Calculated properties

crystal & system & theory & remark & core-level O 1s binding-energy shift (relative to its element's mean in the defect-free film) [eV] \\
\hline
amorphous phase of InGaZnO$_{4}$ (3 K/ps quench) & O atom (neighbours Ga at 1.81 Å (which has 4 O), Ga at 1.85 Å (4 O), Zn at 1.95 Å (4 O)), quenched structure 4, no defects & HSE06 ΔSCF on r2SCAN geometries & not checked against measurements; a learned potential made the glass & -0.12 \\